DFT results

- Ba24AgIn15P32 in P1, no spin: HSEsol density 4.84 g/cm³
- AlB2-type HfB2 in P6/mmm: r2SCAN density 11.20 g/cm³, energy above competing phases -273 meV/atom, cohesive energy 7.34 eV/atom, states at Fermi level 0.09 per eV per atom [experiment: density = 11.2 g/cm³ (AlB2 type, X-ray density), cohesive energy = 494 kcal/mol (derived from the formation enthalpy)]